Calculated properties

a-Ga-Zn-O (cation ratio Ga:Zn = 2:1), O atom (bonded to 2 Ga and 2 Zn; 2.21 Å from the defect) at an O vacancy with two H 3.4 and 5.8 Å away (charge +2; as one H on metal and a hydroxyl; the missing O was bonded to 2 Ga and 1 Zn; the metals nearest to the vacant site are Ga at 1.7 Å, Ga at 2.0 Å, Zn at 2.2 Å, Ga at 3.3 Å and Zn at 3.4 Å); r2SCAN meta-GGA (remark: such values missed their lab check; a learned potential made the glass; includes a lasting rearrangement of the glass); ¹⁷O NMR quadrupolar coupling parameter C_Q 2.62 MHz; asymmetry parameter η of the electric field gradient tensor 0.37
a single Nb adatom on Si(111), with one CH3 on each top Si atom, unreacted with the surface; r2SCAN+rVV10 (remark: this method missed its lab check; an atom lies within the surface); single-atom adsorption strength relative to the gas-phase atom (higher = more strongly bound) 2.81 eV
Cu(110) (clean surface), ordered monolayer of the thiol C4H10S (R-SH → RS* + ½ H2, R = butyl), 3.72 molecules per nm², 1 per cell; BEEF-vdW on rev-vdW-DF2 geometries (remark: not checked against measurements; without the metal adatoms that real thiolates bind; a thicker slab binds a little more weakly); ΔE_rxn per molecule (vs uncoated surface + gas, negative if favourable) -1.20 eV
first transition state in the aqueous cleavage of the Sn-O bond of Sn(CH3)2(OH)-OSn(OH)2CH3 (a cluster model of a tin-oxo resist) by H3PO4, 3 further explicit waters, etchant at 1 mol/L, a path on which the metal first binds the new group; at this point: Sn-O forms and Sn-O breaks; B3LYP-D4/C-PCM; d(Sn–O) for the bond to the leaving group 2.166 angstrom; magnitude of the imaginary vibrational frequency 57 1/cm; tin–oxygen separation along the forming bond 2.691 angstrom; entering group–reaction centre–leaving group angle 65 deg
added nitrogen atom in amorphous Ti35Si22N43, mean over cells, without zero-point energy; RPBE on rescaled r2SCAN geometries (remark: not checked against measurements; exchange with the host's own atoms wasn't searched, and may be easier; for H in metallic glasses such barriers are mostly above the measured ones; a learned potential made the glass); activation energy of permeability (per atom, from N2 gas) 0.87 eV
Rh(CH3)(CO)2 adsorbed on the Rh (100) facet; rev-vdW-DF2 (remark: this method missed its lab check); E_f (vs. Rh(s), CH4(g), H2O(g), H2(g)) 2.51 eV
hydroxylated hexagonal La2O3(0001) with 10.0 × 10¹⁴ OH per cm², band of the Hf-O stretch of OH bonded to Hf and La (one mode per cell) at the reacting site after the step O-H* + O-HfCl3* → (O)2HfCl2* + HCl (earlier: HfCl4 binds at O-H and loses Cl as HCl), 1.2 nm² cell; r2SCAN+rVV10 (remark: not checked against measurements; one of several forms of this termination; the product may have lower forms); infrared band strength per cell for out-of-plane polarisation 8.3 km/mol
hydroxylated rutile SnO2(110), with 4.7 terminal OH and 4.7 bridging OH per nm², ordered monolayer of the silanetriol C10H7F17O3Si (O-H* + R-Si(OH)3 → O-Si(OH)2R* + H2O, R = 1H,1H,2H,2H-perfluorodecyl); BEEF-vdW on rev-vdW-DF2 geometries (remark: not checked against measurements; sensitive to the slab's thickness; the silanes aren't cross-linked; a small difference, which magnifies errors); reaction energy per additional molecule as coverage goes from 2.33 to 3.11 nm⁻² (negative if favourable) -1.2 eV
Cl-terminated Ge(111) (one Cl per top Ge atom) with 6.4 Cl per nm² additionally adsorbed, reaction Cl(g) → Cl(surface), 1.25 nm² cell; r2SCAN+rVV10 (remark: this method missed its lab check on metals; a rebuilt layer, which a real surface needn't reach); integral reaction energy at this coverage, averaged from zero coverage -2.40 eV
a-Ga-Zn-O (cation ratio Ga:Zn = 5:1), O atom (neighbours Ga at 1.84 Å (which has 4 O), Ga at 1.98 Å (4 O), Ga at 2.12 Å (5 O), Ga at 2.25 Å (5 O); 2.4 Å from the defect) at an O vacancy holding two H (charge 0; as two H on metals; the missing O was bonded to 3 Ga; nearest metals Ga at 1.7 Å, Ga at 1.9 Å, Ga at 2.1 Å, Zn at 2.9 Å and Ga at 3.0 Å); HSE06 ΔSCF on r2SCAN geometries (remark: not checked against measurements; a learned potential made the glass); O 1s core-level shift (CLS) from the mean O binding energy in the pristine film -0.64 eV
amorphous In-Zn oxide (In:Zn = 1:3), Zn atom (bonded to 4 O; 2.40 Å from the defect) at interstitial H (charge +1; as a hydroxyl; nearest metals Zn at 2.3 Å, Zn at 2.4 Å, Zn at 2.5 Å, Zn at 2.8 Å and In at 3.3 Å); LAK on r2SCAN geometries (remark: such values missed their lab check; a learned potential made the glass; includes a lasting rearrangement of the glass); ⁶⁷Zn NMR quadrupolar coupling parameter C_Q -21.1 MHz
a-InGaZnO (In:Ga:Zn = 1:2:1), H atom (neighbours Ga at 1.57 Å (which has 4 O); nearest O at 2.29 and 2.64 Å) at an O vacancy with one H 3.7 Å away (charge 0; as H on metal; the missing O was bonded to 1 In and 2 Ga; the metals nearest to the vacant site are In at 1.7 Å, Ga at 1.8 Å, In at 2.7 Å, Ga at 2.8 Å and Ga at 3.2 Å); LAK on r2SCAN geometries (remark: not checked against measurements; a learned potential made the glass; it may ionize in a larger cell; this form is never the stable one in HSE06); A_iso(¹H) 15.5 MHz; ¹H hyperfine coupling tensor principal component (smallest in magnitude) 14.5 MHz; principal value of A(¹H) with the second-largest magnitude 14.7 MHz; ¹H HFCC (largest-magnitude principal component) 17.3 MHz
one Y atom incorporated in the a-SiC:H network with 42% H, charge +1, Fermi level at mid-gap, mean over cells' lowest sites; DD-PBE0 on r2SCAN geometries (remark: not checked against measurements; the glass is a bond-switching model); solution energy (atomic Y reference) -3.44 eV
the reaction Mo(NH2)Cl5* + H* → Mo(NH2)Cl4* + HCl* on Mo/N-terminated β-Mo2N(001); optB88-vdW//rev-vdW-DF2 (remark: this method puts whole depositions too far uphill); ΔE_rxn (species adsorbed separately) -0.99 eV
MgO(111) (hydroxylated, bridging OH: 13.1 nm⁻²), F atom (in F5W; bonded to W; accepting 2 H bonds from O; one of 5 alike) of reacted WF6 (split into F5OW (with O from the slab, with no bond to the surface) and F (on Mg)), coverage 1.09 per nm²; r2SCAN ΔSCF on r2SCAN+rVV10 geometries (remark: not checked against measurements; other products may be lower); F 1s BE shift (reference: F attached to W in WF6 vapor) -5.46 eV; initial-state term of ΔE_B(F 1s) relative to F attached to W in WF6 gas -4.58 eV; final-state effect on the F 1s core-electron binding energy shift from F bonded to W in gaseous WF6 -0.88 eV
gas-phase reaction SiH2ClCH3 + H2 → SiH3Cl + CH4; transition-state theory with Eckart tunneling on PBE0-D3(BJ)//ωB97X-D3(BJ) (remark: the same calculation in ωB97M-V missed its lab check on rates); log10 rate constant (cm3 molecule-1 s-1, 100 °C, high-P limit) -48.2; log10 rate constant (cm3 molecule-1 s-1, 200 °C, high-P limit) -40.7; log10 rate constant (cm3 molecule-1 s-1, 300 °C, high-P limit) -35.8; log10 rate constant (cm3 molecule-1 s-1, 400 °C, high-P limit) -32.3
clean Si-Co-Si trilayer-terminated CoSi2(111), surface Co atom (bonded to 7 Si, and to Ti of the adsorbate; 0.6 Å below the adsorbate-free surface's top heavy atom) beside reacted TiI4 (split into I3Ti (on Co and Si) and I (on Co and Si)), coverage 0.91 per nm²; RPBE ΔSCF on r2SCAN+rVV10 geometries (remark: its lab check passed, but had no case like this; other products may be lower); cobalt 2p3/2 core-electron binding energy shift (ΔCEBE) from the same level in the substrate -0.12 eV
niobium disilicide (NbSi2) in P6_222, Ge_Nb; r2SCAN meta-GGA; Bader charge on Ge -0.20 e; Ge site moment, m(Ge) 0 Bohr magnetons; trace of the relaxation volume tensor 4.3 Å^3; d_min(Ge-Si) 2.49 angstrom; d_min(Ge-Nb) 2.87 angstrom
a-Ga-Zn-O (cation ratio Ga:Zn = 1:2), O atom (neighbours Ga at 1.87 Å (which has 4 O), Ga at 1.95 Å (4 O), Zn at 2.07 Å (4 O), Zn at 2.16 Å (4 O); 2.89 Å from the defect) at an O vacancy (charge +2; the missing O was bonded to 3 Zn; nearest metals Zn at 2.1 Å, Zn at 2.7 Å, Zn at 2.7 Å, Ga at 3.2 Å and Zn at 3.3 Å); r2SCAN meta-GGA (remark: not checked against measurements; a learned potential made the glass; includes a lasting rearrangement of the glass; without the cell's charged background, about 0.2 eV higher per unit of positive charge; with the core hole its sign may differ); O 1s binding energy shift in the initial-state approximation, relative to the O mean in the pristine film 0.69 eV; initial-state oxygen 1s core-electron binding energy minus that of the same atom without the defect 0.71 eV
thermal ALD of NiSi on Ni/Si-terminated NiSi(010) (axes b < a < c) from NiCp(NO), then SiH2I2, doses: 10 Pa for 2 s then 100 Pa for 10 s, with 5 s purges; a mean-field microkinetic model on RPBE//rev-vdW-DF2 (worse than guessing on published processes) (remark: this model missed its lab check; growth from the precursor alone may be false; the model has no sink for the precursor's carbon, so any that stays limits growth; some by-products' volatility is assumed; no growth of NiSi, with solid Si3N4 favoured; that may be false, as this functional puts deposition too far uphill; not yet steady); net per-cycle Ni growth at 400 °C 0.00 atoms/nm²; net per-cycle Si growth at 400 °C 0.0079 atoms/nm²
the reaction Ru(CH2CHCHCH2)(PhEt)* → Ru(CH2CHCHCH)(PhEt)* + H* on Ru(0001) precovered with 7.5 NH per nm², 1.59 nm² cell, PhEt: ethylbenzene; harmonic transition-state theory on optB88-vdW//rev-vdW-DF2 (remark: the same calculation in rev-vdW-DF2 missed its lab check on clean surfaces' barriers; an adsorbate's ring lies on the surface, and has nearly left its metal; the layer has a lower arrangement that the search missed; the barrier may be far too high, as the path may not begin at the reactant's lowest pose; may be too fast, as any rise to the separated fragments isn't counted); decadic logarithm of the forward rate coefficient in s⁻¹ at 200 °C 2.5; decadic logarithm of the forward rate coefficient in s⁻¹ at 300 °C 4.5; decadic logarithm of the forward rate coefficient in s⁻¹ at 400 °C 5.9
S diffusion along the Σ5 (310)[001] symmetric tilt grain boundary in fcc Ir; r2SCAN meta-GGA (remark: this method missed its lab check); energy of substitutional S relative to the lowest-energy S configuration there 0.56 eV; energy of the S interstitial/interstitialcy relative to the lowest-energy S configuration there 0.00 eV
adsorbate-free Mo (110) facet, surface Mo atom (bonded to 10 Mo, and to I and Ti of the adsorbate; 0.1 Å above the adsorbate-free surface's top heavy atom; one of 2 alike) beside intact adsorbed TiI4, coverage 0.89 per nm²; PBEsol ΔSCF on r2SCAN+rVV10 geometries (remark: its lab check passed, but had no case like this; partly dissociated, with a bond stretched by over 18%; at best metastable, as a reacted form is lower); Mo 3d5/2 core-level binding energy relative to E_F (calibrated against one experimental peak) 227.78 eV; molybdenum 3d5/2 core-electron binding energy shift (ΔCEBE) from the same level in the substrate -0.12 eV
amorphous In-Ga-Zn oxide (In:Ga:Zn = 1:3:2), O atom (neighbours Ga at 1.93 Å (which has 4 O), Zn at 2.02 Å (4 O), Zn at 2.02 Å (4 O), In at 2.11 Å (4 O); 3.98 Å from the defect) at an O vacancy (charge 0; the missing O was bonded to 1 In, 2 Ga and 1 Zn; nearest metals In at 1.6 Å, Ga at 2.0 Å, Zn at 2.1 Å, Ga at 2.2 Å and Zn at 3.6 Å), 1 eV broadening, energy scale calibrated to ZnO's measured peak; r2SCAN with a full core hole (remark: such values missed their lab check; a learned potential made the glass); O K-edge XANES onset energy at σ = 0.25 Mb 532.39 eV; O K-edge XAS centroid (528–548 eV) 538.74 eV; E_peak (O K-edge XAS, peak 1 of 4) 534.2 eV; hν at the 2nd of 4 O K-edge absorption maxima 536.1 eV; hν at O K-edge XAS peak 3 of 4 540.1 eV; energy of the 4th of 4 peaks in the oxygen K-edge X-ray absorption spectrum 543.9 eV
H-decorated V_Ga near the Al2SiO5/GaN(0001) interface, 3.5 Å into the GaN from interface 1, the Ga face, (0001), of GaN against Al2SiO5; HSE06 hybrid DFT (remark: one site in one model; includes a wider rearrangement of the stack; a broken-symmetry spin state; not checked against measurements); binding energy with respect to atomic H (positive = exothermic binding), q = +1 → +1 3.25 eV
anatase TiO2 in I41/amd, Y on Ti's site, net spin 1 μB at charge 0 and 0 μB at charge -1; HSE06 hybrid DFT (remark: the same atoms are lower as another defect; such values missed their lab check); effective phonon energy ħΩ in charge state 0, along the 0/-1 configuration coordinate 35 meV; Franck–Condon relaxation energy in charge state -1 after a vertical transition from charge state 0 1.56 eV; S (q = -1, from the q = 0 geometry) 37; effective phonon energy ħΩ in charge state -1, along the 0/-1 configuration coordinate 38 meV; emission linewidth at 0 K for electron capture by the 0 charge state 0.60 eV
abstraction MoF5(g) + SiCl3(g) → MoF4(g) + SiCl3F(g); ωB97X-D3(BJ); r(Mo–F) of the reacting bond in the first reactant 1.81 angstrom; MBO of the reacting Mo–F bond in reactant 1 0.96; q_Hirshfeld(Mo) in the first reactant 1.08 e
YAl3N4 in Cm, Rh on Y's site, an ordered alloy; r2SCAN with HSE06 band edges (remark: less sure for a partly filled d or f shell; a charge may not be stable; the host's gap may be too narrow); (-1/-2) thermodynamic transition level above the valence band edge 3.46 eV; (-1/-2) thermodynamic transition level below the conduction band edge 0.25 eV
2H-MoSe2:Cl (P63/mmc, [Cl] = 6.7×10²⁰ cm⁻³, 2.08% of Se sites), bulk layered crystal, periodic array of neutral dopants, at the undoped r2SCAN+rVV10 lattice, site symmetry 3m; r2SCAN+rVV10 (remark: not checked against measurements; another form is close in energy, and other methods may prefer it); spin magnetic moment per dopant atom 0.44 Bohr magnetons
Si4O5N2/Si(001), Si atom (bonded to 2 O at 1.62 to 1.63 Å and 2 Si at 2.37 to 2.42 Å; bonded to the added O; 0.9 Å into the Si from the interface) at a regular Si-Si bond with added O (charge 0; 0.9 Å into the Si from the interface) in a stack; HSE06 ΔSCF (remark: atoms' shifts narrowly missed their lab check; one small model of the interface; the frozen core made Si's shifts 12% too large in test molecules); Si 2p binding energy minus its mean over interior atoms of the silicon without the defect 1.86 eV
amorphous In-Ga oxide (In:Ga = 1:1), Ga atom (bonded to 5 O; 3.75 Å from the defect) at interstitial H (charge +1; as a hydroxyl; nearest metals In at 2.5 Å, Ga at 2.5 Å, Ga at 2.7 Å, Ga at 3.1 Å and Ga at 3.1 Å); LAK on r2SCAN geometries (remark: such values missed their lab check; a learned potential made the glass; includes a lasting rearrangement of the glass); C_Q(⁷¹Ga) 21.4 MHz
Al(Me-amd)I2 adsorbed on Al/Sc-terminated Al3Sc(111), Me-amd: N,N'-dimethylacetamidinate; r2SCAN+rVV10//rev-vdW-DF2 (remark: the same calculation in rev-vdW-DF2 missed its lab check on binding energies; an adsorbate has partly split; some starts fell apart, so it may be short-lived); adsorption free energy in the harmonic approximation at 300 °C and 10 Pa -0.24 eV; adsorption free energy in the harmonic approximation at 400 °C and 10 Pa 0.06 eV